- KBa4Sb3O (space group I4/mcm, #140): r²SCAN+rVV10 Ba–O nearest-neighbor distance 2.54 Å, distance between nearest antimony atoms 2.89 Å, Ba–Sb nearest-neighbor distance 3.55 Å, K–Sb nearest-neighbor distance 3.55 Å
- MnGaPa2O8 (manganese gallium protactinium oxide) (space group C2/m, #12): r2SCAN Mn–O nearest-neighbor distance 1.89 Å, Ga–O nearest-neighbor distance 1.90 Å, Pa–O nearest-neighbor distance 2.07 Å
- KPaBr5 (space group C2/c): r²SCAN+rVV10 Pa–Br nearest-neighbor distance 2.74 Å, K–Br nearest-neighbor distance 3.27 Å
- Co-Ni compound Co2Ni3 (space group Fdd2, #43): r2SCAN Co–Ni nearest-neighbor distance 2.35 Å
- Pt9ZnSb2 (platinum zinc antimonide) (space group P4/mmm, #123): r2SCAN distance between nearest platinum atoms 2.77 Å, Pt–Sb nearest-neighbor distance 2.77 Å, Pt–Zn nearest-neighbor distance 2.77 Å
- Rh3Ir2Pd (space group P4/mmm): r2SCAN Rh–Ir nearest-neighbor distance 2.65 Å, distance between nearest palladium atoms 2.71 Å, distance between nearest rhodium atoms 2.71 Å
- TcP4 (technetium phosphide) (space group Pbca, #61): r2SCAN distance between nearest phosphorus atoms 2.18 Å, Tc–P nearest-neighbor distance 2.34 Å
- FrLiPbS2 (francium lithium lead sulfide) (space group C2/m, #12): r²SCAN+rVV10 Li–S nearest-neighbor distance 2.45 Å, Pb–S nearest-neighbor distance 2.61 Å, Fr–S nearest-neighbor distance 3.54 Å
- Fe3TiSb2(PO4)6 (space group P1): r²SCAN+U P–O nearest-neighbor distance 1.50 Å, Fe–O nearest-neighbor distance 1.86 Å, Ti–O nearest-neighbor distance 1.93 Å, Sb–O nearest-neighbor distance 2.03 Å
- Ba2RuRhSi2 (space group P-4m2): r²SCAN+rVV10 Rh–Si nearest-neighbor distance 2.37 Å, Ru–Si nearest-neighbor distance 2.37 Å, Ba–Si nearest-neighbor distance 3.40 Å
- Cs2Na2P2Se6 (space group C2/m, #12): r²SCAN+rVV10 P–Se nearest-neighbor distance 2.19 Å, Na–Se nearest-neighbor distance 2.85 Å, Cs–Se nearest-neighbor distance 3.61 Å
- NaZnVCl6 (sodium zinc vanadium chloride) (space group P-31c, #163): r²SCAN+U V–Cl nearest-neighbor distance 2.40 Å, Zn–Cl nearest-neighbor distance 2.46 Å, Na–Cl nearest-neighbor distance 2.81 Å
- Cs3LiCr2Cl9 (cesium lithium chromium chloride) (space group C2/m, #12): r²SCAN+U+rVV10 Cr–Cl nearest-neighbor distance 2.35 Å, Li–Cl nearest-neighbor distance 2.54 Å, Cs–Cl nearest-neighbor distance 3.49 Å
- beta-plutonium(III) oxide: r²SCAN+U Pu–O nearest-neighbor distance 2.32 Å
- Sc2ZrNi9 (space group R-3m): r2SCAN distance between nearest nickel atoms 2.36 Å, Sc–Ni nearest-neighbor distance 2.72 Å, Zr–Ni nearest-neighbor distance 2.75 Å
- Pb2CrUO6 (lead chromium uranium oxide) (space group C2/m, #12): r²SCAN+U Cr–O nearest-neighbor distance 2.00 Å, U–O nearest-neighbor distance 2.10 Å, Pb–O nearest-neighbor distance 2.58 Å
- Y-Ni-Ru compound Y3NiRu (space group Pmmn, #59): r2SCAN Ni–Ru nearest-neighbor distance 2.44 Å, Y–Ni nearest-neighbor distance 2.73 Å, Y–Ru nearest-neighbor distance 2.80 Å
- CrH2P3O10 (space group P2_1/c, #14): r²SCAN+U H–O nearest-neighbor distance 0.98 Å, P–O nearest-neighbor distance 1.49 Å, Cr–O nearest-neighbor distance 1.94 Å
- LiMnO(AsO4) (space group P-1, #2): r²SCAN+U As–O nearest-neighbor distance 1.69 Å, Mn–O nearest-neighbor distance 1.83 Å, Li–O nearest-neighbor distance 1.95 Å
- Ag4TeO5 (space group C2/c, #15): r2SCAN Te–O nearest-neighbor distance 1.90 Å, Ag–O nearest-neighbor distance 2.17 Å
- Bi2CuInSe5 (bismuth copper indium selenide) (space group Cmc2_1, #36): r²SCAN+rVV10 Cu–Se nearest-neighbor distance 2.39 Å, In–Se nearest-neighbor distance 2.65 Å, Bi–Se nearest-neighbor distance 2.75 Å
- Rb4GeSiTe6 (space group P1, #1): r²SCAN+rVV10 Si–Te nearest-neighbor distance 2.46 Å, Ge–Te nearest-neighbor distance 2.53 Å, Rb–Te nearest-neighbor distance 3.61 Å
- Pd7Cu2Ag3 (space group Fmmm): r2SCAN Cu–Ag nearest-neighbor distance 2.72 Å, distance between nearest palladium atoms 2.72 Å, Pd–Ag nearest-neighbor distance 2.75 Å
- Hf-Mn-Ir compound Hf4Mn3Ir (space group Pmmm, #47): r2SCAN Hf–Ir nearest-neighbor distance 2.82 Å, Hf–Mn nearest-neighbor distance 2.82 Å
- Y4Te5Se (space group C2/m): r²SCAN+rVV10 Y–Te nearest-neighbor distance 2.94 Å, Y–Se nearest-neighbor distance 3.03 Å
- Sr2Fe(PO4)3 (space group C2/c): r²SCAN+U P–O nearest-neighbor distance 1.53 Å, Fe–O nearest-neighbor distance 1.96 Å, Sr–O nearest-neighbor distance 2.45 Å
- Ti6Sb2S (space group P-62m, #189): r2SCAN Ti–S nearest-neighbor distance 2.44 Å, Ti–Sb nearest-neighbor distance 2.77 Å
- Ni6OF11 (space group P1, #1): r²SCAN+U Ni–O nearest-neighbor distance 1.92 Å, Ni–F nearest-neighbor distance 1.98 Å
- LiMn2S4 (space group P2/m): r2SCAN Mn–S nearest-neighbor distance 2.35 Å, Li–S nearest-neighbor distance 2.55 Å
- Mg-Ag-Zn compound Mg3Ag4Zn2 (space group C2/m, #12): r2SCAN Mg–Ag nearest-neighbor distance 2.73 Å, Ag–Zn nearest-neighbor distance 2.76 Å
- Ba2FePtO6 (barium iron platinum oxide) (space group R-3m, #166): r²SCAN+U Fe–O nearest-neighbor distance 1.93 Å, Pt–O nearest-neighbor distance 1.97 Å, Ba–O nearest-neighbor distance 2.81 Å
- Cs3SrAs2O6 (space group P-3m1, #164): r2SCAN As–O nearest-neighbor distance 1.73 Å, Sr–O nearest-neighbor distance 2.51 Å, Cs–O nearest-neighbor distance 3.17 Å